HSE06 predicts that a single oxygen vacancy with 2 extra H near the amorphous SiO2/amorphous InGaZnO4 heterointerface (model 2) (2.3 Å from interface 1 on the amorphous InGaZnO4 side) (remark: one site in one model; includes a wider rearrangement of the stack; not checked against measurements) has a passivation energy gain relative to 2 free H atoms (positive = bound), for charge 0 both with and without the added atoms of 5.06 eV.
HISS gives O vacancy with 2 added H atoms near the amorphous Al2O3/amorphous InGaZn4O7 interface (1.0 Å from interface 1 on the amorphous InGaZn4O7 side) (remark: one site in one model; a lower structure may be missing; not checked against measurements) a passivation energy gain relative to 2 free H atoms (positive = bound), for charge +2 both with and without the added atoms of 5.33 eV.
HISS predicts that an O vacancy with added 2 H near the interface of amorphous Al2O3 on amorphous InGaZnO4 (0.4 Å into the amorphous Al2O3 from interface 2) (remark: one site in one model; not checked against measurements) has a passivation energy gain relative to 2 free H atoms (positive = bound), for charge +1 both with and without the added atoms of 3.68 eV and a passivation energy gain relative to 2 free H atoms (positive = bound), for charge 0 both with and without the added atoms of 4.22 eV.
HISS gives an O vacancy with added 2 H near the interface of amorphous Al2O3 on amorphous In3GaZn2O8 (0.4 Å into the amorphous Al2O3 from interface 1) (remark: one site in one model; a lower structure may be missing; not checked against measurements) a passivation energy gain relative to 2 free H atoms (positive = bound), for charge +2 both with and without the added atoms of 4.27 eV.